crystal & system & theory & remark & result \\
\hline
amorphous SiO$_{2}$ surface bearing 4.1 OH groups per nm² & reaction OH* + iPrOH → OiPr* + H2O (iPrOH = isopropanol), 1.45 nm² cell & HSE06-D3(BJ)//r2SCAN+rVV10 & not checked against measurements; one patch of a glass that a learned potential made; the gaseous product is hardly bound there; the slab has a lower form & E(adsorbed products) − E(separated reactants) -0.17 eV \\
substrate-free HfO$_{2}$ film 6 cation layers thick, cut parallel to the (001) plane of the tetragonal P42/nmc crystal & indexed on a 3.6 × 3.6 × 5.2 Å cell, with 1 × (3 O replaced by 2 N) on each face per 25 Å² cell & r2SCAN+rVV10 & not checked against measurements & parent-crystal ΔE vs. bulk monoclinic (P21/c) 127.8 meV per cation \\
amorphous InGaZnO4 of low density (4.75 g/cm³) & Ga atom (bonded to 5 O; to 4 O without the defect; 3.26 Å from the defect) at an O vacancy (charge +2; the missing O was bonded to 2 In and 1 Zn; nearest metals In at 2.5 Å, Zn at 2.6 Å, In at 2.7 Å, Ga at 3.3 Å and Ga at 3.6 Å) & LAK on r2SCAN geometries & such values missed their lab check; a learned potential made the glass; the structure isn't a minimum in HSE06; includes a lasting rearrangement of the glass & NQCC C_Q for Ga-71 -10.2 MHz \\